DFT results

According to HSE, CaB2O4 (#4) has a net magnetization of 0.00 μ_B/atom. According to HSE, CuLi3S2 (#72) has a net magnetization of 0.00 μ_B/atom. At the r²SCAN level, InPd5Y (#65) shows a net magnetization of 0.00 μ_B/atom. At the r²SCAN level, Au16Zr36SiC18P (#6) shows a net magnetization of 0.00 μ_B/atom.